We ran MEAM (force field) on PtNi₅ (space group #187) (+1.5% equibiaxial strain in (0001)) and found that its lowest ω_opt(Γ) (< 0 if imaginary) is 60.35 cm-1.

When LuAlNb₂O₈ (space group #8) (lattice parameters set to LuGaNb₂O₈ values) is calculated with DFT-PBEsol, the lowest ω_opt(Γ) (< 0 if imaginary) is 85.47 cm-1, the mean clamped-ion dielectric constant is 4.334 and the directionally averaged long-wavelength refractive index is 2.082.